Calculated properties

crystal & symmetry & system & theory & density of states N(E) averaged over approximately E$_F$ ± 0.4 eV [states/eV per atom] \\
\hline
In$_6$ZnY & P4/mmm, No. 123 & neutral missing yttrium atom (VY), 32-atom simulation cell & DFT-LDA & 0.503 \\
Zn3Ga2Ge3N8 & Cmm2 & Bi substituting for Ge (site 2 of 2), 1 in 6 & DFT (PBEsol) & 0.101 \\
ZrHf$_2$Co$_6$Si$_6$ & C2/m, No. 12 & platinum-on-cobalt substitution (PtCo) (site 2 of 2), sublattice concentration 1/12 & SG4 & 0.552 \\
Ge$_3$C$_2$ & I$\bar{4}$m2, No. 119 & - & r2SCAN+SOC & 0.066 \\